Calculated properties

crystal	system	method	remark	peak total electron-impact ionisation cross-section [Å²]
gaseous SnH3(OMe)	name: trihydrido(methoxo)tin	binary-encounter-Bethe (BEB) theory on Hartree-Fock orbitals with an ωB97M-V threshold	this method missed its lab check	9.24